crystal & space group & case & theory & remark & result \\
\hline
SrGeBr4 & C2 & Li substituting for Ge, 1 in 6 & r2SCAN+rVV10 & - & total spin magnetic moment of the cell 1 μ_B; max. atomic spin moment m$_s$ 0.236 μ_B \\
SrCrMn2F8 & Cmmm & (100) surface, 3.5 Å film & HSEsol & not the ground state & calculated band gap E$_g$ 0.65 eV \\